According to DFT (PBEsol), a 2D form of NbWS2Se2 (uniaxial strain εxx = +1%, x ∥ shortest lattice vector) has a lattice parameter along the a axis of 3.328 Å, a b lattice parameter of 5.703 Å, an average nearest-neighbour interatomic distance of 2.453 Å, a thickness between the outermost atoms of 3.239 Å, a smallest first-neighbour distance of tungsten of 2.393 Å and a distance from W to its farthest first-shell neighbor of 2.546 Å. At the SevenNet-l3i5 (machine-learned potential) level, InAl3As4 (space group R3m) (-0.8% biaxial strain in the (0001) plane) shows a volume of 25 Å3/atom. According to DFT (PBEsol), Cd2MnZnTe4 (space group #8) (+2% strain applied along the [100] axis) has a lattice parameter along the a axis of 15.08 Å, a b lattice parameter of 4.457 Å, a c lattice constant of 7.696 Å, a ρ_calc of 5.587 g/cc, an average nearest-neighbour interatomic distance of 2.700 Å and a smallest first-neighbour distance of manganese of 2.685 Å. At the DFT (PBE) level, NaLaVO4 (space group I4mm) (spins alternating (101) planes) shows a magnetic moment per atom of 0.0 μ_B/atom.